Calculated properties

At the DFT (r2SCAN) level, KSeO₂Br (space group No. 11) shows a G_Hill of 3.72 GPa, an E_VRH of 10.17 GPa, a Voigt-Reuss-Hill Poisson ratio ν_VRH of 0.366, an aggregate compressional wave velocity VP of 2.367 km/s and a vt (polycrystal) of 1.087 km/s.
At the DFT (PBEsol) level, ZrIrCuZn (space group I-4m2) shows an orientation-averaged ρλ product of 19.06 10⁻¹⁶ Ω m², a ρλ perpendicular to the c-axis of 18.95 10⁻¹⁶ Ω m², a c-axis resistivity–mean free path product of 19.29 10⁻¹⁶ Ω m² and a Voigt-Reuss-Hill Poisson ratio ν_VRH of 0.398.
According to rev-vdW-DF2, COSe (space group R3m) (remark: without LO-TO splitting) has a highest phonon wavenumber at q = 0 (without LO–TO splitting) of 1954 cm⁻¹.
At the DFT (PBEsol) level, Zn₂Mg₄S₃Se₃ (space group No. 156) (remark: without LO-TO splitting) shows a highest phonon wavenumber at q = 0 (without LO–TO splitting) of 380 cm⁻¹.
At the DFT (PBEsol) level, Ag₂Pd₅Ni (space group No. 10) (on the lattice of Pd5PtAg2) shows a D(E) averaged from about 0.2 eV below to about 0.2 eV above EF of 1.310 states/eV per atom, a degree of spin polarisation around EF of -49.65 % and a max. atomic spin moment ms of 0.953 Bohr magnetons.
At the PET-MAD-S 1.6 (machine-learned potential) level, Mg2NbN3 (space group Cmcm) shows an E_f of -1.24 eV per atom.
At the HSE06+D3(BJ) level, V₃NbO₁₀ (space group No. 6) shows a vt (polycrystal) of 3.399 km/s and a Debye temperature from elastic constants of 487.0 K.
At the DFT (r2SCAN) level, ScInN2 (space group R-3m) (+2.4% biaxial strain in the (0001) plane) shows a cell volume per atom of 12.5 A^3/atom.
At the N12-SX level, CdMg₂O₃ (space group No. 63) (on the lattice of Mg2ZnO3) shows a theoretical band-gap energy of 2.98 eV.
According to LAK, SnNi (space group No. 221) has a D(E) averaged from about 0.2 eV below to about 0.2 eV above EF of 0.528 states/eV per atom and an average Fermi velocity of 6.058 10⁵ m/s.
According to BEEF-vdW, BaSrWMoO8 (space group I-4) has a lowest optical-branch frequency at the BZ center (negative for an imaginary mode) of 77.36 cm⁻¹.
At the PET-OMat-S (machine-learned potential) level, Ag2ZnSnS2Se2 (space group Fmm2) shows a lowest optical-branch frequency at the BZ center (negative for an imaginary mode) of 41.59 cm⁻¹.
At the DFT (PBEsol) level, BaSr₂BN₃ (space group No. 123) shows a cell volume per atom of 18.6 A^3/atom.
According to DFT (r2SCAN), ZrTiFeAl3 (space group R3m) (remark: doubtful) has a D(E) averaged from about 0.2 eV below to about 0.2 eV above EF of 0.739 states/eV per atom, a degree of spin polarisation around EF of 19.53 % and a max. atomic spin moment ms of 2.540 Bohr magnetons.
At the DFT (r2SCAN) level, GeSi4C5 (space group I-4) (remark: doubtful) shows an average electron effective mass of 0.29 m₀.
At the optB88-vdW level, Zn₂Cd₃SeS₃Te (space group No. 8) (remark: doubtful: it includes the strain energy of another functional's geometry) shows an E_f of -0.67 eV per atom.
According to DFT (PBEsol), NiLuSiN (space group No. 129) has a lowest optical-branch frequency at the BZ center (negative for an imaginary mode) of 98.52 cm⁻¹, a ρab (phonon-limited, 300 K) of 24.84 μΩ cm, a c-axis electron-phonon resistivity at 300 K of 20.05 μΩ cm, an electron-phonon coupling constant λ of 0.288 and a 300 K electron mean free path of 8.958 nm.
According to DFT (PBEsol), BaPd2Al (space group P63/mmc) has an elastic stiffness coefficient c33 of 82.28 GPa, an elastic stiffness coefficient c44 of 15.02 GPa, a Voigt-Reuss-Hill Poisson ratio ν_VRH of 0.333, an aggregate compressional wave velocity VP of 3.596 km/s, a vt (polycrystal) of 1.798 km/s and a Debye temperature from elastic constants of 211.1 K.
At the DFT (r2SCAN) level, TlKS (space group No. 156) (remark: without LO-TO splitting) shows a highest phonon wavenumber at q = 0 (without LO–TO splitting) of 217 cm⁻¹.
At the DFT (PBEsol) level, In2CrN3 (space group C2/m) (remark: doubtful) shows an E_f of 0.12 eV per atom.
At the DFT (PBEsol) level, Sr₄S₂BrCl₃ (space group No. 8) (remark: doubtful) shows an average electron effective mass of 0.63 m₀.
At the r2SCAN+D3(BJ) level, Ga₇InSe₆S₂ (space group No. 156) (+2% uniaxial strain along [11-20]) shows a cell length a of 3.746 Å, a c-axis length of 31.97 Å, a theoretical density of 4.816 g cm⁻³, an average nearest-neighbour interatomic distance of 2.443 Å, a shortest Ga nearest-neighbour distance of 2.370 Å and a maximum distance from Ga to its first-shell neighbors of 2.607 Å.
At the hybrid DFT (HSE06) level, Au2CdGeS3Se (space group Cm) shows a lowest optical-branch frequency at the BZ center (negative for an imaginary mode) of 11.23 cm⁻¹.
According to DFT (PBEsol), MoVP₂ (space group No. 44) has an electrical resistivity at 300 K of 21.8 μΩ cm.
According to rVV10, NbBiO₄ (space group No. 36) (+2.25% uniaxial strain along [010]) has an elastic strain energy of 1.881 meV/atom and a σ_uniaxial (tensile > 0) of 2.271 GPa.
According to PET-OMAD-S (machine-learned potential), Ti₂Sc₂O₇ (space group No. 12) has a G_Hill of 46.34 GPa, an E_VRH of 125.0 GPa, a highest Γ-point phonon frequency of the simulation cell of 866.8 cm⁻¹, a Voigt-Reuss-Hill Poisson ratio ν_VRH of 0.349, an aggregate compressional wave velocity VP of 7.584 km/s and a vt (polycrystal) of 3.656 km/s.
At the DFT (PBEsol) level, Nb₂TiCN₂ (space group No. 139) shows a lowest optical-branch frequency at the BZ center (negative for an imaginary mode) of 135.5 cm⁻¹.
According to DFT-LDA, PbCs₂F₆ (space group No. 164) has an E_f of -2.64 eV per atom.
According to DFT (r2SCAN), MnSr₂SeO₆ (space group No. 87) (remark: not the ground state) has a theoretical density of 5.702 g cm⁻³, an average nearest-neighbour interatomic distance of 2.075 Å, a cell length a of 5.498 Å, a c-axis length of 7.808 Å and an average of the 6 shortest interatomic distances from the Se site of 1.978 Å.
At the HISS+SOC level, Hg₄MgSe₄Te (space group No. 119) (+3.6% biaxial strain in the (001) plane) shows a cell volume per atom of 29.6 A^3/atom.
At the SCAN level, Ir₆FeNb (space group No. 187) (remark: not the ground state) shows a D(E) averaged from about 0.4 eV below to about 0.4 eV above EF of 0.657 states/eV per atom, a degree of spin polarisation around EF of 28.85 % and a max. atomic spin moment ms of 3.254 Bohr magnetons.
According to DFT (PBEsol), VSiGe (space group No. 153) has a cell volume per atom of 13.3 A^3/atom.